Crystal, Space group, Theory, Remark, ΔH_mix relative to SrSn2Te3 (Immm) and SrSn2S3 (Immm) [meV atom⁻¹]
SSn4Sr2Te5, C2/m, AM05, doubtful: the cell and its end members may not have kept one structure, 13.57